According to HSE06, Ni_Y in rhombohedral YOF has a shortest Ni–O bond length, q = -1 of 1.98 Å, a displacement of Ni from the lattice site in charge state -1 of 0.50 Å, a shortest Ni–O bond length, q = -2 of 1.99 Å and a displacement of Ni from the lattice site in charge state -2 of 1.06 Å.
At the HSE06 ΔSCF on r2SCAN geometries level, an O atom (neighbours Ga at 1.92 Å (which has 5 O), Zn at 1.97 Å (5 O), Zn at 1.98 Å (4 O), Zn at 2.08 Å (4 O)) in amorphous mixed oxide of indium, gallium and zinc in the atomic proportions 1:3:6 (pristine, quenched model 5) (remark: not checked against measurements; a learned potential made the glass) shows a XPS chemical shift ΔEb of the O 1s level relative to its mean in the defect-free film of -0.12 eV.
At the r2SCAN+rVV10 level, a surface O atom (bonded to 2 Hf; level with the adsorbate-free surface's top heavy atom) beside reacted Cl2 (split into Cl (on Hf) and Cl (on O)) on pristine (001) facet of m-HfO2 (adsorption density 0.95 nm⁻²) (remark: the surface is metastable, as it has a lower form; other products may be lower) shows a length of the shortest oxygen–hafnium bond of 1.96 Å and a max. O-Hf bond distance of 1.97 Å.
At the LAK ΔSCF on r2SCAN geometries level, a metal with a share of the trapped electrons at an O vacancy (charge 0) in amorphous In-Ga-Zn oxide (In:Ga:Zn = 2:1:2) (remark: not checked against measurements; a learned potential made the glass; some sites may ionize in a larger cell) shows an avg. ΔBE(In 3d) (20 In sites, vs. mean In BE of the defect-free film) of -0.35 eV, a minimum In 3d core-level shift (CLS) across 20 In sites, referenced to the mean In binding energy in the defect-free film of -0.95 eV, an Eb(In 3d, highest of 20 In sites) − Eb(In 3d, defect-free film mean) of -0.01 eV, an In 3d XPS BE shift variability between sites where the probed atom is In (1 SD, n = 20) of 0.28 eV, an average In 3d binding energy shift of the 3 In atoms coordinated by 3 O, with respect to the In average in the defect-free film of -0.42 eV and an average In 3d binding energy shift of the 12 In atoms coordinated by 4 O, with respect to the In average in the defect-free film of -0.33 eV.
According to PBEsol, a lone Zr ad-atom on Al(111) (remark: the same calculation in r2SCAN+rVV10 missed its lab check on metal adatoms) has an adatom binding energy relative to the free atom (negative = bound) of -4.856 eV.
According to PBEsol on HSE06 geometries, N_As–Ga_As in GaAs (charge +1, spin 1/2, about C1 symmetry, nucleus: As with 4 Ga at 2.44 to 2.46 Å, 4.06 Å from the atom with the most spin) (remark: rough, as it's sensitive to the k-mesh) has a quadrupole coupling constant e²qQ/h of ⁷⁵As of 8.35 MHz.
According to RPBE//rev-vdW-DF2, the reaction Ni(dmap)2* → Ni(CH3N(CH3)CH2C(CH3)O)(dmap)* + H* on Al/Ni-terminated NiAl(110) precovered with 2.4 CH3 per nm² (1.64 nm² cell, dmap: 1-dimethylamino-2-propoxide) (remark: the reactant is unbound in this method, so this means little) has a forward barrier Ea,fwd, referenced to the adsorbed reactant of 1.63 eV.
According to r2SCAN-D4/SMD//B3LYP-D4, the aqueous cleavage of the Si-Si bond of Si(OH)2-Si on an edge of a ten-atom cage cut from silicon and capped with H, as on a (100) face (a cluster model of silicon) by OH⁻ with N(CH3)4⁺ (3 further explicit waters, etchant at 1 mol/L, its parts already together, associative path) (remark: this method missed its lab check) has a G_rel of the reactant complex (RC) at 25 °C, with the infinitely separated reactants set to zero of -28.2 kJ/mol, a relative Gibbs energy of TS1 (Si-O formation, 25 °C, separated reactants taken as zero) of 31.3 kJ/mol, a ΔG of the first intermediate (adduct) vs. separated reactants at 25 °C of -1.1 kJ/mol, a relative free energy of the bond-cleaved second intermediate bearing a new group on its center (25 °C, sum of isolated reactants set to zero) of -42.2 kJ/mol, a ΔG(TS3, H transfer) vs. separated reactants at 25 °C of -44.5 kJ/mol and a relative free energy of the product complex (PC) at 25 °C, with the sum of the isolated reactants set to zero of -100.2 kJ/mol.